DFT results

According to r²SCAN on HSE06 geometries, Ni_{Zn} in zinc monoxide (ZnO) (charge 0, spin 1, about Cs symmetry, nucleus: Zn with 4 O at 1.97 to 1.98 Å, 3.28 Å from the atom with the most spin, mean of 2 alike) has a quadrupole coupling constant of ⁶⁷Zn of 1.61 MHz and a spin density integrated over the atom's Voronoi cell of 0.000 electrons.